Relaxed structures from a DFT study of a vacancy of As next to interstitial H in GaAs (F-43m)

They can include metastable forms, forms that only their symmetry keeps from distorting, and reference structures, such as a clean host or a free molecule. Many lattices were held, and may come from another functional. Learned potentials proposed many of the starting structures, and made any amorphous part.

A supercell with the defect (31 As, 32 Ga and 1 H atoms), relaxed in r2SCAN:
64
Lattice="0 0 -11.3358 11.3362 0 0 0 -11.3362 0" pbc="T T T"
Ga 5.717 -11.305 -11.287
Ga 2.884 -8.531 -11.316
Ga 8.554 -8.507 -11.314
Ga 5.693 -5.753 -11.312
Ga 0.028 -5.608 -11.328
Ga 8.475 -2.846 -11.33
Ga 0.011 -0.018 -11.332
As 1.597 -4.179 -10.107
As 4.273 -1.442 -9.979
As 1.423 -9.929 -9.92
As 7.126 -9.893 -9.877
As 4.283 -7.132 -9.878
As 9.959 -7.057 -9.912
As 7.087 -4.29 -9.917
As 9.923 -1.438 -9.926
Ga 2.841 -5.643 -8.569
Ga 0.072 -2.852 -8.584
Ga 0.015 -8.495 -8.503
Ga 5.689 -8.507 -8.45
Ga 8.515 -5.663 -8.489
Ga 5.674 -2.846 -8.529
Ga 2.842 -0.032 -8.535
Ga 8.517 -0.02 -8.487
As 4.259 -9.951 -7.084
As 9.917 -9.906 -7.087
As 1.427 -7.048 -7.11
As 4.249 -4.252 -7.104
As 9.914 -4.219 -7.09
As 1.414 -1.425 -7.106
As 7.078 -1.437 -7.082
As 7.092 -7.057 -7.045
Ga 2.819 -8.499 -5.707
Ga 8.501 -8.495 -5.652
Ga 11.307 -5.664 -5.697
Ga 2.855 -2.812 -5.693
Ga 5.672 -0.018 -5.657
Ga 11.316 -0.008 -5.688
Ga 5.676 -5.608 -5.64
Ga 8.42 -2.851 -5.596
As 1.383 -9.885 -4.285
As 4.296 -7.109 -4.251
As 1.391 -4.207 -4.277
As 9.898 -1.425 -4.254
As 7.083 -9.929 -4.245
As 9.894 -7.048 -4.241
As 4.225 -1.399 -4.244
As 6.897 -4.179 -4.071
Ga 2.623 -5.861 -3.044
Ga 2.787 -11.301 -2.882
Ga 5.688 -8.531 -2.784
Ga 11.297 -8.499 -2.849
Ga 8.436 -5.643 -2.827
Ga 11.311 -2.811 -2.812
Ga 8.469 -0.032 -2.826
Ga 5.239 -2.828 -2.497
As 4.254 -9.955 -1.414
As 9.92 -9.95 -1.409
As 1.416 -7.109 -1.372
As 7.126 -7.132 -1.385
As 9.9 -4.252 -1.419
As 1.424 -1.399 -1.443
As 7.025 -1.441 -1.395
H 4.76 -4.913 -0.909
Ga 3.172 -2.828 -0.429

A supercell with the defect (31 As, 32 Ga and 1 H atoms), relaxed in HSE06:
64
Lattice="0 0 -11.3358 11.3362 0 0 0 -11.3362 0" pbc="T T T"
Ga 5.717 -11.305 -11.287
Ga 2.886 -8.533 -11.313
Ga 8.554 -8.508 -11.313
Ga 5.693 -5.751 -11.311
Ga 0.028 -5.61 -11.325
Ga 8.475 -2.846 -11.33
Ga 0.009 -0.016 -11.332
As 1.601 -4.177 -10.111
As 4.273 -1.442 -9.979
As 1.421 -9.928 -9.921
As 7.126 -9.894 -9.878
As 4.283 -7.132 -9.877
As 9.959 -7.058 -9.911
As 7.088 -4.29 -9.916
As 9.922 -1.436 -9.927
Ga 2.84 -5.644 -8.568
Ga 0.073 -2.853 -8.587
Ga 0.016 -8.496 -8.499
Ga 8.516 -5.665 -8.488
Ga 5.674 -2.846 -8.529
Ga 2.84 -0.034 -8.537
Ga 8.517 -0.02 -8.487
Ga 5.69 -8.508 -8.45
As 4.257 -9.951 -7.087
As 9.918 -9.908 -7.086
As 1.427 -7.046 -7.109
As 4.25 -4.253 -7.104
As 9.913 -4.216 -7.091
As 1.414 -1.426 -7.106
As 7.077 -1.436 -7.082
As 7.093 -7.058 -7.044
Ga 2.822 -8.5 -5.708
Ga 8.504 -8.497 -5.652
Ga 11.306 -5.662 -5.698
Ga 2.859 -2.811 -5.693
Ga 5.672 -0.016 -5.659
Ga 11.319 -0.009 -5.685
Ga 5.678 -5.61 -5.639
Ga 8.417 -2.853 -5.595
As 1.383 -9.883 -4.285
As 4.299 -7.111 -4.253
As 1.39 -4.202 -4.278
As 9.898 -1.426 -4.254
As 7.083 -9.928 -4.247
As 9.895 -7.047 -4.241
As 4.226 -1.396 -4.245
As 6.893 -4.176 -4.067
Ga 2.615 -5.87 -3.052
Ga 2.787 -11.3 -2.881
Ga 5.691 -8.533 -2.782
Ga 11.296 -8.5 -2.846
Ga 8.436 -5.644 -2.828
Ga 11.311 -2.811 -2.809
Ga 8.467 -0.034 -2.828
Ga 5.236 -2.824 -2.495
As 4.254 -9.955 -1.414
As 9.917 -9.951 -1.411
As 1.415 -7.111 -1.369
As 7.127 -7.132 -1.385
As 9.9 -4.253 -1.418
As 1.423 -1.396 -1.442
As 7.024 -1.442 -1.395
H 4.756 -4.917 -0.912
Ga 3.173 -2.824 -0.432

A supercell with the defect (31 As, 32 Ga and 1 H atoms), relaxed in PBEsol:
64
Lattice="0 0 -11.3358 11.3362 0 0 0 -11.3362 0" pbc="T T T"
Ga 5.713 -11.312 -11.291
Ga 2.886 -8.529 -11.315
Ga 8.548 -8.504 -11.316
Ga 5.688 -5.726 -11.316
Ga 0.025 -5.617 -11.329
Ga 8.475 -2.849 -11.331
Ga 0.007 -0.015 -11.333
As 1.588 -4.181 -10.103
As 4.269 -1.455 -9.987
As 1.423 -9.929 -9.922
As 7.121 -9.894 -9.882
As 4.285 -7.121 -9.885
As 9.956 -7.061 -9.91
As 7.093 -4.29 -9.911
As 9.921 -1.437 -9.929
Ga 2.835 -5.647 -8.567
Ga 0.068 -2.848 -8.581
Ga 0.014 -8.5 -8.501
Ga 5.688 -8.504 -8.456
Ga 8.518 -5.665 -8.486
Ga 5.673 -2.849 -8.528
Ga 2.837 -0.037 -8.538
Ga 8.512 -0.02 -8.491
As 4.257 -9.949 -7.089
As 9.916 -9.912 -7.088
As 1.425 -7.051 -7.108
As 4.247 -4.256 -7.105
As 9.914 -4.219 -7.09
As 1.416 -1.428 -7.103
As 7.075 -1.437 -7.083
As 7.095 -7.061 -7.048
Ga 2.819 -8.497 -5.701
Ga 8.503 -8.5 -5.654
Ga 11.308 -5.664 -5.696
Ga 2.859 -2.814 -5.689
Ga 5.671 -0.015 -5.66
Ga 11.319 -0.008 -5.685
Ga 5.675 -5.617 -5.643
Ga 8.423 -2.848 -5.6
As 1.387 -9.889 -4.281
As 1.387 -4.204 -4.28
As 9.901 -1.429 -4.252
As 7.082 -9.929 -4.245
As 4.296 -7.105 -4.245
As 9.896 -7.051 -4.242
As 4.235 -1.406 -4.239
As 6.901 -4.182 -4.08
Ga 2.654 -5.814 -3.014
Ga 2.791 -11.31 -2.877
Ga 5.688 -8.529 -2.781
Ga 11.303 -8.497 -2.849
Ga 8.438 -5.647 -2.832
Ga 11.315 -2.814 -2.808
Ga 8.466 -0.037 -2.831
Ga 5.249 -2.865 -2.516
As 4.254 -9.958 -1.414
As 9.915 -9.95 -1.411
As 1.423 -7.104 -1.372
As 7.119 -7.121 -1.383
As 9.899 -4.256 -1.421
As 7.017 -1.455 -1.4
As 1.428 -1.406 -1.433
H 4.766 -4.833 -0.902
Ga 3.153 -2.865 -0.42

A supercell with the defect (31 As, 32 Ga and 1 H atoms), relaxed in RPBE:
64
Lattice="0 0 -11.3358 11.3362 0 0 0 -11.3362 0" pbc="T T T"
Ga 5.714 -11.319 -11.29
Ga 2.887 -8.529 -11.315
Ga 8.556 -8.51 -11.312
Ga 0.028 -5.613 -11.323
Ga 0.011 -0.017 -11.327
As 1.603 -4.173 -10.116
As 4.253 -1.464 -10
As 1.419 -9.921 -9.918
As 7.124 -9.9 -9.879
As 4.284 -7.127 -9.878
As 9.958 -7.058 -9.907
As 7.071 -4.288 -9.933
As 9.918 -1.442 -9.931
Ga 2.834 -5.643 -8.57
Ga 0.074 -2.853 -8.589
Ga 0.013 -8.495 -8.492
Ga 8.506 -5.659 -8.498
Ga 5.661 -2.846 -8.536
Ga 2.835 -0.037 -8.543
Ga 8.515 -0.026 -8.489
Ga 5.692 -8.51 -8.448
As 4.254 -9.952 -7.082
As 9.919 -9.916 -7.085
As 1.428 -7.043 -7.104
As 4.247 -4.257 -7.103
As 9.911 -4.215 -7.093
As 1.415 -1.428 -7.105
As 7.072 -1.442 -7.086
As 7.097 -7.058 -7.046
Ga 2.826 -8.483 -5.693
Ga 8.512 -8.495 -5.655
Ga 11.314 -5.654 -5.69
Ga 2.864 -2.807 -5.688
Ga 5.676 -0.017 -5.657
Ga 11.322 -0.009 -5.681
Ga 5.681 -5.613 -5.64
Ga 8.415 -2.853 -5.594
As 1.388 -9.882 -4.279
As 1.398 -4.193 -4.27
As 9.899 -1.428 -4.253
As 7.085 -9.921 -4.249
As 4.302 -7.091 -4.231
As 9.9 -7.043 -4.239
As 4.244 -1.41 -4.231
As 6.888 -4.173 -4.065
Ga 2.698 -5.764 -2.97
Ga 2.789 -11.31 -2.879
Ga 5.689 -8.529 -2.781
Ga 11.311 -8.483 -2.842
Ga 8.434 -5.643 -2.834
Ga 11.315 -2.806 -2.804
Ga 8.46 -0.037 -2.833
Ga 5.21 -2.895 -2.493
As 4.255 -9.961 -1.413
As 9.922 -9.952 -1.414
As 1.437 -7.091 -1.366
As 7.126 -7.128 -1.384
As 9.901 -4.257 -1.421
As 7.003 -1.464 -1.415
As 1.436 -1.411 -1.424
H 4.718 -4.918 -0.951
Ga 3.175 -2.895 -0.458
Ga 5.668 -5.74 0
Ga 8.468 -2.846 -0.007
